First-principles data

[r²SCAN+rVV10] Na2Li2SrBi2 [R-3m], (0001)-oriented surface: VBM depth below vacuum = 2.49 eV
[r2SCAN meta-GGA] ZnBe2V2O8 [P-3], (01-11)-oriented surface: VBM depth below vacuum = 7.93 eV
[r²SCAN+U] SrLaMnNbO6 [Pc], (010) surface: VBM depth below vacuum = 4.98 eV
[r2SCAN meta-GGA] K2HfO3 [Cmcm], (110) surface: VBM depth below vacuum = 3.63 eV